With r2SCAN+rVV10, we obtain for the reaction O-[C5H13O2Si]* + Hf(OtBu)4 → O-Hf(OtBu)3* + [C5H13O2Si]OtBu (Hf(OtBu)4 = tetrakis(tert-butoxo)hafnium) at a full inhibitor layer of trimethoxy(propyl)silane (bound by Si(nPr)(OMe)3 + H* → SiC5H13O2* + CH4O; 2.8 per nm²), less one molecule per cell, on OH-terminated amorphous SiO2 (4.1 OH nm⁻²) (1.45 nm² cell) (remark: not checked against measurements; one patch of a glass that a learned potential made; the slab has a lower form) a ΔE_rxn (separated reactants → adsorbed products) of 0.33 eV.
Calculations on atomic Zn adsorbed on Ru(0001) with optB88-vdW//rev-vdW-DF2 (remark: the same calculation in rev-vdW-DF2 missed its lab check) yield a surface binding energy of the adsorbate, Eb (negative if bound) of -1.59 eV and a formation energy with respect to Zn(s) of -0.53 eV.
With HSE06, we obtain for the C_{i}–N_{i} center in diamond cubic silicon (Fd-3m, cubic) (charge 0, spin 1/2, about Cs symmetry, nucleus: Si with 1 N at 1.74 Å, 1 C at 1.84 Å and 3 Si at 2.32 to 2.50 Å, 1.84 Å from the atom with the most spin, mean of 2 alike) (remark: the isotropic part lacks core polarization) a ²⁹Si isotropic hf coupling (Axx + Ayy + Azz)/3 of 34.3 MHz and a ²⁹Si anisotropic hyperfine parameter b (with A∥ = a + 2b) of -0.87 MHz.
With HSE06 on r2SCAN geometries, we obtain for a Ga atom (bonded to 5 O at 1.87 to 2.12 Å) in glassy Ga2O3 (defect-free, quenched sample 2) (remark: such values missed their lab check; a learned potential made the glass) a C_Q (e²qQ/h) of ⁷¹Ga of -19.0 MHz.
Calculations on an O atom (bonded to 1 In, 1 Ga and 1 Zn; 3.30 Å from the defect) at an O vacancy holding two H (charge +2; as one H on metal and a hydroxyl; the missing O was bonded to 2 In and 1 Ga; nearest metals Ga at 1.8 Å, In at 2.1 Å, In at 3.0 Å, Ga at 3.7 Å and Ga at 3.7 Å) in glassy InGaZnO4 with HSE06 on r2SCAN geometries (remark: such values missed their lab check; a learned potential made the glass) yield an oxygen-17 quadrupolar coupling C_Q of 5.12 MHz.
Calculations on a Ru_{Zr} center in monoclinic zirconia (P2_1/c, monoclinic) with HSE06 yield a Ru–O nearest-neighbour bond length for charge -4 of 2.04 Å and an off-center displacement of Ru (charge state -4) of 0.54 Å.
With HSE06 (relaxed in HSE06), we obtain for N-doped amorphous In-Zn-O (one N_O, In:Zn = 1:1) (at an O site originally bonded to In at 2.10 Å, In at 2.14 Å, In at 2.17 Å, In at 2.18 Å, Fermi level at the conduction band minimum, against ½N2 and ½O2) (remark: a learned potential made the glass; not checked against measurements, and a related check on crystals missed; one site in one model) an E^f (q = +1) of 5.03 eV, an E^f (q = 0) of 5.00 eV and an E^f (q = -1) of 4.03 eV.
Calculations on S substituting for Si at the coincidence interface of tetragonal MoSi2(110) with Si-terminated 3C-SiC(111) (substituting for Si 0.7 Å from the interface plane, one solute atom per 0.71 nm², matched at 4:9 surface cells, rotated by 0.1°, SiC strained by -2% and -2.3%) with r²SCAN (remark: not checked against measurements; an idealized interface, with no sites tried inside the SiC; the solute relaxes over 1 Å off that site) yield an energy change on moving the solute from a substitutional site in bulk MoSi2 to the segregation site of -1.49 eV.
Calculations on a P_{Si} center in beta-silicon nitride (with the pure elements as reservoirs) with rev-vdW-DF2 with HSE06 band edges (remark: not checked against measurements) yield a ΔHf (EF = E_VBM + Eg/2) of 3.02 eV and a defect charge state q (EF at midgap) of 1 e.
Calculations on the gas-phase ion-pair formation e⁻ + WO2Br → WO2⁺ + Br⁻ + e⁻ with CCSD(T)//ωB97X-D3(BJ) (remark: not checked against measurements; some of this molecule's thresholds have a large triples correction) yield a minimum energy thermochemically required for the reaction at 0 K of 9.54 eV.
With ωB97M-V//ωB97X-D3(BJ), we obtain for the gas-phase dissociation SiH3(iPr-amd) → SiH2(iPr-amd) + H (iPr-amd: N,N'-diisopropylacetamidinato) (remark: not checked against measurements) a ΔE_diss(0 K) of 3.71 eV.
Calculations on the reaction RhCp(CO)2* + O* → Rh(CO)2* + cyclo[CH(O)CHCHCHCH]* on Rh(111) precovered with 5.1 O per nm² (1.57 nm² cell) with rev-vdW-DF2 (remark: the barrier may be too low, as DFT didn't follow the whole path; DFT didn't follow the whole path) yield a Rh–C distance in the transition state, breaking bond of 2.63 Å, a length of the forming C-O bond in the transition state of 1.44 Å, a ν‡ (magnitude of the imaginary frequency, fixed slab) of 68 cm^-1, a net charge on the adsorbate at the saddle point (Bader partitioning) of -0.32 e and a ZPE correction to Ea,fwd of -0.05 eV.
Calculations on CCCCC adsorbed on Al-terminated Al3Ta(110) with rev-vdW-DF2 yield a nearest-neighbour C_ads–Al_surf distance of 1.94 Å, a nearest-neighbour C_ads–Ta_surf distance of 2.11 Å and a max. C-C bond length (adsorbate) of 1.42 Å.
Calculations on Rh self-diffusion along the coincidence interface of Rh(111) with β-Si3N4(0001) (matched at 25:3 surface cells, rotated by 30°, Si3N4 strained by 2% and 2%) with PBEsol (remark: the same calculation in r2SCAN missed its lab check; an idealized interface) yield a V_Rh formation energy of 0.74 eV and a rhodium self-interstitial formation energy of 1.31 eV.
Calculations on an O atom (bonded to 1 In and 2 Ga; 3.39 Å from the defect) at interstitial H (charge +1; as a hydroxyl; nearest metals Ga at 2.4 Å, In at 2.7 Å, In at 2.8 Å, Ga at 3.1 Å and Ga at 3.3 Å) in amorphous indium gallium oxide with an atomic In:Ga ratio of 1:1 with LAK on r2SCAN geometries (remark: such values missed their lab check; a learned potential made the glass) yield an oxygen-17 quadrupolar coupling C_Q of 6.11 MHz.
With r2SCAN+rVV10, we obtain for Mo(CO)6 on fluorinated m-HfO2(-111), surface F density 18.3 × 10¹⁴ cm⁻² (coverage 0.76 per nm², intact) (remark: the surface is metastable, as it has a lower form; a bond of the surface opens) a shortest interfacial O-Hf bond, adsorbate O to substrate Hf of 2.44 Å, a largest Δd(Mo-C) on adsorption of -0.066 Å and a largest Δd(C-O) on adsorption of 0.023 Å.
With PBEsol ΔSCF on r2SCAN geometries, we obtain for the N_{S}–N_{S} center in molybdenite (molybdenum disulfide) (P6_3/mmc, hexagonal) (2H polytype, at the measured lattice, charge 0, atom: Mo with 2 N at 2.03 Å and 4 S at 2.38 Å, 2.0 Å from the defect) (remark: such values missed their lab check, which had only other elements) a Mo 3d BE shift vs. pristine crystal of 0.13 eV.
With HISS, we obtain for O_i in a-In-Ga-Zn-O (In:Ga:Zn = 4:2:3) (at a site where it rests at charge 0 as a peroxide ion, with O bonded to Zn at 1.91 Å, Zn at 2.05 Å, and O bonded to In at 2.13 Å, In at 2.28 Å, In at 2.52 Å, Fermi level at the conduction band minimum, against ½O2) (remark: a learned potential made the glass; not checked against measurements, and a related check on crystals missed; one site in one model) an E^f (q = 0) of 0.46 eV and an E^f (q = -2) of -0.44 eV.
With PBEsol on rescaled r2SCAN geometries, we obtain for a single F atom inserted into amorphous Ru50Ta50 (mean over cells, without zero-point energy) (remark: not checked against measurements; a saddle's energy may be too low, if the glass itself settled; for H in metallic glasses such barriers are mostly above the measured ones; a learned potential made the glass) an Ea,perm (per atom, vs. F2 gas) of -0.20 eV and an Ea for diffusion of 1.66 eV.
With HSE06 on r2SCAN geometries, we obtain for an O atom (bonded to 3 In and 1 Zn; 2.44 Å from the defect) at interstitial H (charge +1; as a hydroxyl; nearest metals Zn at 2.2 Å, In at 2.5 Å, In at 2.6 Å, In at 2.7 Å and In at 2.9 Å) in In-Ga-Zn oxide (amorphous, 10:1:1 metal atomic ratio) (remark: such values missed their lab check; a learned potential made the glass) an oxygen-17 quadrupolar coupling C_Q of 3.23 MHz.
Calculations on AlH(EtCp) adsorbed on Al/Ni-terminated NiAl(110) with rev-vdW-DF2 (remark: this method missed its lab check; some starts fell apart, so it may be short-lived) yield a formation energy (reference species: Al(s), CH4(g), H2(g)) of 5.63 eV.
Calculations on the initial uptake of tricarbonyl(trimethylenemethane)ruthenium after the inhibitor trimethoxy(propyl)silane (100 Pa; a full layer wherever it stays) on non-crystalline WO3 bearing 4.1 surface OH per nm² to mimic the native oxide of W metal in comparison with non-crystalline SiO2 bearing 4.1 surface OH per nm² (precursor at 10 Pa) with transition-state theory on r2SCAN+rVV10 (no better than guessing on published processes) (remark: this method missed its lab check on sticking probabilities; first steps on ideal surfaces, not a film's selectivity; one patch of a glass that a learned potential made; the reference surface relaxed to a lower form; the slab has a lower form; this approach missed its lab check on selectivity; uptake on oxidised W is rough) yield a log₁₀ of the uptake-rate ratio of oxidized W to SiO2 at 150 °C of -7.3.
With r2SCAN on HSE06 geometries, we obtain for a V_{Si} center in hafnium silicate (I4_1/amd, tetragonal) (charge -1, spin 1/2, about C1 symmetry, nucleus: O with 1 Si at 1.63 Å and 2 Hf at 2.14 to 2.22 Å, 2.65 Å from the atom with the most spin) (remark: in a test radical the isotropic part was over 25% off the all-electron value) a ¹⁷O isotropic hyperfine coupling constant of -8.59 MHz and a ¹⁷O anisotropic hfi parameter (A∥ − a)/2 of -3.85 MHz.
Calculations on the initial uptake of bis(cyclopentadienyl)dimethylhafnium with no inhibitor on model native CuO_x surface (Cu2O(100), 5.6 bridge-bonded OH per nm²) relative to an amorphous SiO2 surface (4.1 OH per nm²) (precursor at 10 Pa) with transition-state theory on optB88-vdW//r2SCAN+rVV10 (no better than guessing on published processes) (remark: r2SCAN+rVV10 missed its lab check on sticking probabilities; first steps on ideal surfaces, not a film's selectivity; one patch of a glass that a learned potential made; the slab has a lower form; this approach missed its lab check on selectivity) yield a log₁₀ of the uptake-rate ratio of oxidized Cu to SiO2 at 150 °C of -0.8, a log₁₀ of the uptake-rate ratio of oxidized Cu to SiO2 at 250 °C of -1.8 and a log₁₀ of the uptake-rate ratio of oxidized Cu to SiO2 at 350 °C of -2.6.